[DFT (PBEsol)] cerium copper ruthenium silicide Ce2CuRuSi2 (space group #115): density = 7.510 g/cm³, average nearest-neighbor distance = 2.630 Å, lattice parameter a = 4.055 Å, cell length c = 6.736 Å, mean distance between the copper site and the 4 closest atoms = 2.436 Å
[DFT (PBEsol)] NbWMn4 (space group P-3m1), +3% biaxial strain in the (0001) plane, other dimensions held (remark: doubtful: the average over energy may be far from the value at the Fermi level itself, and can even change the other way): density of states N(E) averaged over approximately EF ± 0.4 eV = 1.479 states/eV per atom